Calculated properties

[PBEsol on HSE06 geometries] diamond cubic Si, boron-platinum pair (B_Si–Pt_Si), charge 0, spin 1/2, about C3v symmetry, nucleus: Si with 4 Si at 2.36 to 2.37 Å, 5.77 Å from the atom with the most spin, mean of 3 alike (remark: the isotropic part lacks core polarization): Fermi-contact hyperfine coupling a for silicon-29 = -5.64 MHz, anisotropic HF interaction constant b for ²⁹Si (defined by A∥ = a + 2b) = -1.39 MHz